{"compound": "low-density a-InGaZnO4 (ρ = 4.75 g/cm³)", "system": "In atom (bonded to 5 O at 2.03 to 2.38 Å), quenched sample no. 4, free of defects", "method": "r2SCAN", "remark": "such values missed their lab check, which had only other elements; a learned potential made the glass", "quadrupole coupling C_Q of ¹¹⁵In [MHz]": 235, "field-gradient asymmetry η": 0.60}